{"compound": "BaAlSiN₃", "space_group": "P2₁, No. 4", "method": "HSEsol", "frequency of the lowest Γ-point optical mode (negative values denote imaginary frequencies) [cm^-1]": 113.7}
{"compound": "Y₂TiIn₂", "space_group": "Immm, No. 71", "method": "AM05", "total magnetic moment per atom [Bohr magnetons per atom]": 0.31}
{"compound": "CaTlSbBr₂Cl₄", "space_group": "C2, No. 5", "system": "+3% uniaxial strain along [001]", "method": "DFT (PBEsol)", "E_strain [meV per atom]": 0.802, "axial stress under uniaxial loading (tensile positive) [GPa]": 0.258}
{"compound": "silver arsenide", "space_group": "Pm3̄m, No. 221", "method": "HSE06 hybrid DFT", "computed bandgap energy [eV]": 2.04}